Calculated properties

Ta-Co compound Ta₂Co in No. 140, +1% biaxial strain parallel to (110) by DFT (r2SCAN) => strain component in the direction normal to (110) -1.134 %
BrCl₄IRb₂Se in No. 107, +1.2% biaxial strain parallel to (110) by DFT (r2SCAN) => strain component in the direction normal to (110) -1.021 %
AlB₂N₃ in No. 119, +1.5% biaxial strain parallel to (110) by DFT (r2SCAN) => strain component in the direction normal to (110) -1.109 %
chalcopyrite-type Sb₂SnZn, +0.75% biaxial strain parallel to (110) by DFT (r2SCAN) => strain component in the direction normal to (110) -0.430 %
chalcopyrite As₂CdSn, -0.8% biaxial strain parallel to (110) by DFT (PBEsol) => strain component in the direction normal to (110) 0.639 %
Ta-Pb compound Ta₂Pb in No. 139, -2.4% biaxial strain parallel to (110) by DFT (r2SCAN) => strain component in the direction normal to (110) 1.599 %
ScRh₂NiB (scandium rhodium nickel boride) in No. 123, +3% biaxial strain parallel to (110) by DFT (r2SCAN) => strain component in the direction normal to (110) -2.143 %
Sr-Pb-Bi compound SrPb₂Bi in No. 123, +0.8% biaxial strain parallel to (110) by DFT (PBEsol) => strain component in the direction normal to (110) -0.512 %
La-Ag compound La₅Ag in No. 123, +2% biaxial strain parallel to (110) by DFT (r2SCAN) => strain component in the direction normal to (110) -2.083 %
chalcopyrite-type CuN₂P, -2.4% biaxial strain parallel to (110) by DFT (r2SCAN) => strain component in the direction normal to (110) 2.086 %
Bi2O2Te in I4/mmm, +0.8% biaxial strain in the (110) plane by DFT (r2SCAN) => strain component in the direction normal to (110) -0.470 %
InAl2P2As in I-4m2, -1.5% biaxial strain in the (110) plane by DFT (r2SCAN) => strain component in the direction normal to (110) 1.479 %
Mg-Cd-Sc-Zr compound MgCdSc₈Zr₂ in No. 139, +1.6% biaxial strain parallel to (110) by DFT (r2SCAN) => strain component in the direction normal to (110) -0.913 %
rutile O₂Ru, +1.5% biaxial strain parallel to (110) by DFT (r2SCAN) => strain component in the direction normal to (110) -0.712 %
F₄LuS₄Sc₃ in No. 107, +2.25% biaxial strain parallel to (110) by DFT (r2SCAN) => strain component in the direction normal to (110) -1.989 %
α-O₂Te, -1% biaxial strain parallel to (110) by DFT (r2SCAN) => strain component in the direction normal to (110) 0.079 %
Fe₅Al₄Si (iron aluminum silicide) in No. 123, +1.5% biaxial strain parallel to (110) by DFT (PBEsol) => strain component in the direction normal to (110) -0.881 %
LuMgNO in No. 123, +3% biaxial strain parallel to (110) by DFT (r2SCAN) => strain component in the direction normal to (110) -1.464 %
Ga₂Se₂Te in No. 109, -4.5% biaxial strain parallel to (110) by hybrid DFT (HSE06) => strain component in the direction normal to (110) 3.358 %
Al3PAs2 in I-4m2, +1.6% biaxial strain in the (110) plane by DFT (r2SCAN) => strain component in the direction normal to (110) -1.558 %
Ta2Si in I4/mcm, +1.2% biaxial strain in the (110) plane by DFT (r2SCAN) => strain component in the direction normal to (110) -0.849 %
HfThCl8 in I-4m2, +1% biaxial strain in the (110) plane by DFT (r2SCAN) => strain component in the direction normal to (110) -0.846 %
Fe-Ga compound Fe₇Ga in No. 139, +3% biaxial strain parallel to (110) by DFT (r2SCAN) => strain component in the direction normal to (110) -3.795 %
Ti-Pd compound Ti₃Pd₅ in No. 123, -1.6% biaxial strain parallel to (110) by DFT (r2SCAN) => strain component in the direction normal to (110) 1.266 %
Ru2Al3 in I4/mmm, -4.5% biaxial strain in the (110) plane by DFT (r2SCAN) => strain component in the direction normal to (110) 2.660 %
argutite (GeO₂), +1% biaxial strain parallel to (110) by DFT (r2SCAN) => strain component in the direction normal to (110) -0.333 %
AgCu₂SbTe₄ in No. 121, +0.75% biaxial strain parallel to (110) by DFT (r2SCAN) => strain component in the direction normal to (110) -0.630 %
ScAlN₂ (scandium aluminum nitride) in No. 115, +1% biaxial strain parallel to (110) by DFT (r2SCAN) => strain component in the direction normal to (110) -1.401 %
SSeZn₂ in No. 122, -0.5% biaxial strain parallel to (110) by hybrid DFT (HSE06) => strain component in the direction normal to (110) 0.372 %
Y₂CoPtB (yttrium cobalt platinum boride) in No. 123, -1.5% biaxial strain parallel to (110) by DFT (r2SCAN) => strain component in the direction normal to (110) 1.371 %
tetragonal HfO₃Sr in No. 140, +0.75% biaxial strain parallel to (110) by DFT (r2SCAN) => strain component in the direction normal to (110) -0.378 %
Y4FeRuNi2 in I4/mmm, -0.75% biaxial strain in the (110) plane by DFT (r2SCAN) => strain component in the direction normal to (110) 0.455 %